Computed values

S substituting for Co at the coincidence interface of Si-terminated CoSi2(111) with bcc Ta(110), 1.22 nm² of interface per solute atom, supercell with 5:8 surface cells, rotation angle 24.7°, in-plane strains in Ta of 0.5% and -1.5% by RPBE (remark: the same calculation in r2SCAN missed its lab check; an idealized interface, with no sites tried inside the Ta; the conductor would break within itself first) -> Rice-Wang embrittlement energy per solute atom, signed negative for embrittlers and positive for cohesion enhancers, solute ending up on the CoSi2 fracture surface -1.76 eV
low-density amorphous InGaZnO4 (5.53 g/cm³), O atom (bonded to 2 In, 1 Ga and 1 Zn at 1.86 to 2.23 Å), pristine structure from quench run 6 by r²SCAN with semicore states (remark: such values missed their lab check; a learned potential made the glass) -> ¹⁷O C_Q -2.07 MHz
Si-doped (11-23)[1-100] symmetric tilt GB in hcp Ru, one segregated atom for every 0.83 nm² of boundary by r²SCAN (remark: not checked against measurements; the host has moments that may be an artifact) -> free-surface segregation energy, ΔE_seg^FS, relative to substitutional solute in bulk Ru, for the lowest-energy site on either fracture surface (negative = segregation favored) -1.90 eV
adsorbate-free Cu(111), surface Cu atom (bonded to 9 Cu, and to O of the adsorbate; 0.1 Å above the adsorbate-free surface's top heavy atom) beside intact adsorbed MeCHO, adsorbed at a surface density of 1.14 × 10¹⁴ per cm² by r²SCAN on r²SCAN+rVV10 geometries -> ground-state Bader charge of Cu 0.16 e, Bader atomic charge q(Cu) in the core-hole final state, hole charge counted 0.66 e
amorphous oxide with a metal composition of In:Ga:Zn = 1:2:1, O atom (bonded to 2 Ga and 1 Zn at 1.85 to 2.03 Å), pristine structure from quench run 4 by r²SCAN (remark: such values missed their lab check; a learned potential made the glass) -> ¹⁷O C_Q 5.62 MHz, η (EFG) 0.47
anatase-type TiO2, (100) film at -0.5% biaxial strain, space group Imma, the ideal anatase cell's axes by PBEsol on r²SCAN+rVV10 geometries (remark: this method missed its lab check) -> high-frequency dielectric constant along a 6.82, ε_∞ along b 6.93, optical dielectric constant along the c axis 6.27
OH-terminated amorphous SiO2 (4.1 OH nm⁻²), reaction nPrCOOH → C4H7O2* + H* (by O-H scission, opening one of the surface's Si-O bonds; nPrCOOH = butanoic acid), cell footprint 1.45 nm² by r²SCAN+rVV10 (remark: one patch of a glass that a learned potential made; the slab has a lower form) -> d_TS(H–O) of the bond formed in the reaction 0.98 angstrom, d_TS(O–Si) of the bond formed in the reaction 1.69 angstrom, O–H separation at the saddle point for the bond that breaks 2.18 angstrom, O–Si separation at the saddle point for the bond that breaks 1.93 angstrom, lower limit on the imaginary-mode wavenumber at the TS 89 cm-1
reaction SiCl* + H* → HCl* + Si* on Ru/Si-terminated CsCl-type RuSi(110) by optB88-vdW//rev-vdW-DF2 (remark: the same calculation in rev-vdW-DF2 missed its lab check) -> transition-state energy relative to the separately adsorbed reactants 1.54 eV
gaseous Cu(vtms)⁺, singlet, rearranged, cation of: (vinyltrimethylsilane)copper by ωB97X-D3(BJ) -> shortest Cu–C distance 2.086 angstrom
adsorbate-free Ir(111), surface Ir atom (bonded to H and 9 Ir; level with the adsorbate-free surface's top heavy atom; one of 4 alike) beside reacted H2S (split into S (on Ir) and 2 × H (on Ir)), adsorbed at a surface density of 0.98 × 10¹⁴ per cm² by r²SCAN+rVV10 (remark: other products may be lower) -> d_Ir-H 1.91 angstrom, shortest Ir–Ir bond length 2.66 angstrom, max. Ir-Ir bond distance 2.77 angstrom
amorphous SnZnO_x with Sn/Zn = 1/2 (atomic ratio) by r²SCAN (remark: a learned potential made the glass; not checked against measurements) -> mean bond length between Sn and O 2.078 angstrom, mean bond length between Zn and O 2.019 angstrom, average CN of Sn 5.72, average CN of Zn 4.24, average CN of O 3.55
CsCl-type RhGa, r²SCAN geometry by HSE06 + Boltzmann transport with a constant mean free path (remark: the same calculation in r2SCAN missed its lab check; the mean Hall coefficient's sign depends on the scattering that is assumed) -> weak-field ordinary Hall coefficient at 295 K -2.42 ×10⁻¹⁰ m³/C
2H-AlN, N antisite on the Al site, net charge +3, electron spin 1/2, roughly Cs local symmetry by HSE06 -> summed spin population Σρ(Al) 0.01 electrons, summed spin population Σρ(N) 0.99 electrons
cubic Al2La [Fd-3m], interstitial Al by RPBE (remark: the same calculation in r2SCAN missed its lab check on diffusion in compounds) -> diffusion barrier 0.12 eV, activation energy for diffusion (formation + migration), stoichiometric crystal at 300 °C 2.96 eV
first transition state in the aqueous cleavage of the Si-O bond of Si(CH3)2(OH)-OSi(OH)3 (a cluster model of a low-k organosilicate) by OH⁻, 3 further explicit waters, etchant at 1 mol/L, associative path; at this point: Si-O forms by ωB97M-V/SMD//B3LYP-D4 -> Wiberg bond order (WBO) of the silicon–oxygen bond to the leaving group 0.71, charge of the central Si in Knizia's intrinsic atomic orbital scheme 1.69 e, IAO atomic charge on the departing O atom -1.01 e, Wiberg bond index of the forming Si–O bond 0.20
[Cu(C6H5N3)(H2O)2]⁺(aq), T-shaped, singlet, ligand bound by 1 ring N, protonated at ring N; ligand, in any protonation state: benzotriazole by B3LYP-D4/C-PCM with 12 explicit outer waters -> average Cu–N(ring) bond length 1.930 angstrom, mean Cu–O(water) bond distance 2.087 angstrom, number of H-bonds donated to outer-shell waters 5, number of hydrogen bonds accepted from outer-sphere water molecules 3
clean tungsten (110) surface, reaction HfCp(NMe2)3 → C11H22HfN3* + H* (by C-H scission; HfCp(NMe2)3 = (cyclopentadienyl)tris(dimethylamido)hafnium) at a full inhibitor layer of ethanethiol (bound by EtSH → C2H5S* + ½ H2; 6.1 per nm²), less one molecule per cell,, cell footprint 1.48 nm², gas pressure set to 10 Pa by transition-state theory on optB88-vdW//r²SCAN+rVV10 (remark: not checked against measurements; a product has no bond to the surface, and might desorb; assumes that the H is carried off; with estimated vibrations) -> log10 of the net rate per site in s⁻¹ at 150 °C, ignoring competing reactions -8.6, log10 of the net rate per site in s⁻¹ at 250 °C, ignoring competing reactions -8.3, log10 of the net rate per site in s⁻¹ at 350 °C, ignoring competing reactions -8.1
Cl on O's site in amorphous In-Zn oxide (In:Zn = 2:1), at an O site originally bonded to Zn at 2.07 Å, Zn at 2.10 Å, In at 2.17 Å, In at 2.32 Å by HISS (remark: a learned potential made the glass; not checked against measurements; one site in one model) -> reaction energy E_r for occupying the vacant O site from ½Cl2 (charge state going from +2 to +1, electron chemical potential at the CBM, negative if downhill) -2.33 eV
m-HfO2, S dopant on an O site, 3-fold Hf-coordinated O site, mean distance 2.08 Å, total magnetic moment 1 μB for q = +5 and 0 μB for q = +4 by HISS (remark: it has rearranged away from the named sites; one charge is never the lowest (negative U); the same atoms are lower as another defect; an unsure charge correction; such values missed their lab check) -> Franck–Condon relaxation energy in charge state +5 after a vertical transition from charge state +4 1.32 eV, Huang–Rhys S of the final charge state +5 after a vertical transition at the geometry of charge state +4 30, ħω_eff, charge state q = +5, along the +5/+4 configuration coordinate 38 meV, Franck–Condon relaxation energy in charge state +4 after a vertical transition from charge state +5 1.57 eV, Huang–Rhys S of the final charge state +4 after a vertical transition at the geometry of charge state +5 54, ħω_eff, charge state q = +4, along the +5/+4 configuration coordinate 25 meV
(0001) surface of β-Si3N4 bearing 6.0 NH2 and 6.0 NH per square nanometer, band of the Si-N stretch of NH2 bonded to Si (mixed with the motion of the slab's own bonds; one mode per cell) at the reacting site before the step Mo(CO)6 → Mo(CO)5* + CO, cell covering 1.5 square nanometres by r²SCAN+rVV10 (remark: such values missed their lab check in r2SCAN+rVV10) -> harmonic wavenumber 837 cm-1, harmonic wavenumber ν̃ of the deuterated analogue (D instead of H) 796 cm-1
Cl–Si(100)(2×1) with one Si–Cl bond per dimer atom, N atom (bonded to 3 C; one of 2 alike) of intact adsorbed 1,3-dimethylimidazol-2-ylidene, adsorbed at a surface density of 0.85 × 10¹⁴ per cm² by r²SCAN+rVV10 (remark: a bond of the surface opens) -> shortest N–C bond length 1.35 angstrom, length of the longest nitrogen–carbon bond 1.44 angstrom, height above the topmost non-hydrogen atom of the adsorbate-free surface 0.4 angstrom
isolated Ru atom on defective free-standing ML 1T-PtSe2 (one V_Se, upper Se sublayer) by HSE06+rVV10 on r²SCAN+rVV10 geometries (remark: the same calculation in r2SCAN+rVV10 missed its lab check) -> −ΔE_ads at the most stable site, relative to the free atom 4.91 eV, energy relative to an adatom on the pristine sheet at its deepest site -2.37 eV
gaseous PCl2(SH), name: dichloro(sulfanyl)phosphine by binary-encounter-Bethe (BEB) theory on Hartree-Fock orbitals with an ωB97M-V threshold (remark: not checked against measurements) -> total electron-impact ionization cross section at 10 eV 0.0288 Å², total electron-impact ionization cross section at 12 eV 0.505 Å², total electron-impact ionization cross section at 15 eV 1.94 Å², total electron-impact ionization cross section at 20 eV 5.12 Å², total electron-impact ionization cross section at 30 eV 9.33 Å², total electron-impact ionization cross section at 50 eV 12.5 Å²
amorphous In-Zn mixed oxide with a molar In-to-Zn ratio of 1:2, In atom (neighbours O at 2.06, 2.23, 2.23, 2.25, 2.26 and 2.38 Å; nearest metal Zn at 3.00 Å; 2.68 Å from the defect) at interstitial H (charge 0; as H on metal; nearest metals Zn at 1.7 Å, Zn at 1.8 Å, In at 2.3 Å, In at 2.7 Å and Zn at 3.5 Å) by LAK on r²SCAN geometries (remark: a learned potential made the glass; the isotropic part lacks core polarization; this form is never the stable one in HSE06) -> isotropic hyperfine interaction with the indium-115 nucleus -45.2 MHz, smallest-magnitude principal value of the ¹¹⁵In hyperfine tensor -44.6 MHz, principal hyperfine parameter A_ii of ¹¹⁵In (second largest in magnitude) -45.4 MHz, principal value of A(¹¹⁵In) with the largest magnitude -45.7 MHz
cubic Ni2CuSn [Fm-3m], r²SCAN geometry by r²SCAN (remark: the lattice has imaginary phonons at 295 K in one or more functionals) -> average Fermi velocity 6.83 ×10⁵ m/s
bare Mo(110), C atom (bonded to O and 2 C, and to 2 Mo of the surface) of intact adsorbed acetylacetone (enol), coverage 0.89 per nm² by PBEsol ΔSCF on r²SCAN+rVV10 geometries (remark: not checked against measurements) -> core-level C 1s binding-energy shift (relative to C bonded to O and 2 C in gaseous Hacac, 1.31, 1.38 and 1.49 Å from its heavy neighbours, after adding the adsorbate-free surface's work function) -1.85 eV
the gas-phase dissociative ionization e⁻ + Se(SMe)2 → Se(SMe) + SMe⁺ + 2 e⁻ by ωB97M-V//ωB97X-D3(BJ) (remark: not checked against measurements) -> 0 K thermochemical threshold energy 11.29 eV
β-Ga2O3 (C2/m) with Ti on 4.17% of the Ga sites (1.6×10²¹ cm⁻³), periodic array of neutral dopants, site beside 6 O, at the undoped r2SCAN lattice, site symmetry m, no spin-orbit coupling by TASK on r²SCAN geometries (remark: the same calculation in HSE06 missed its lab check; other states lie between the host-like edges) -> computed bandgap shift upon doping, measured between the host-like band edges 0.148 eV
surface reaction Al(CH3)3Cl_ads → Al(CH3)3_ads + Cl_ads on single-crystal Rh(211) by rev-vdW-DF2 (remark: this method missed its lab check; a pose with a barely broken bond is lower; the saddle is mainly another motion than the bond's breaking; further bonds break past the saddle) -> reaction barrier measured from the adsorbed reactant 0.19 eV
the gas-phase dissociative ionization e⁻ + CF3COMe → CF3CO + CH3⁺ + 2 e⁻, parent molecule: 1,1,1-trifluoroacetone by PBE0-D3(BJ)//ωB97X-D3(BJ) -> 0 K thermochemical threshold energy 13.75 eV
HF attack on SiH3-Br with Si–Br cleavage in water, 3 additional explicit water molecules, 1 M etchant, associative mechanism by ωB97M-V/SMD//B3LYP-D4 (remark: this method missed its lab check; no saddle was found, so a constrained structure stands in for it) -> free energy of the second transition state (Si–Br bond breaking) relative to the isolated reactants at 25 °C 14.0 kJ/mol
amorphous oxide with a metal composition of In:Ga:Zn = 3:1:2, O atom (bonded to 1 In and 2 Zn; to 1 In and 4 Zn without the defect; 2.96 Å from the defect) at an O vacancy (charge +2; the missing O was bonded to 2 In, 1 Ga and 1 Zn; nearest metals In at 2.1 Å, In at 2.3 Å, Ga at 2.4 Å, Zn at 2.9 Å and Ga at 3.3 Å) by LAK on r²SCAN geometries (remark: such values missed their lab check; a learned potential made the glass; includes a lasting rearrangement of the glass) -> ¹⁷O C_Q 2.67 MHz